According to HSE, Ag7Si in Fm-3m has a wavenumber of the lowest-lying optical phonon at the Brillouin zone centre (negative if imaginary) of 22.63 cm⁻¹.